Simulation summary

Calculations on the band of the C-C stretch of CH bonded to two C and Hf (the higher in wavenumber of 2 such; 4 modes per cell) at the reacting site after the step O-H* + HfCp2Me2 → O-Hf(C5H5)2Me* + CH4 on α-cristobalite SiO2(101) surface with 4.9 single silanol groups per nm² (1.6 nm² cell) with r2SCAN+rVV10 (remark: such values missed their lab check in r2SCAN+rVV10; the product may have lower forms) yield a harmonic wavenumber of the band's lowest mode of 1391 cm-1 and a harmonic wavenumber of the band's highest mode of 1399 cm-1.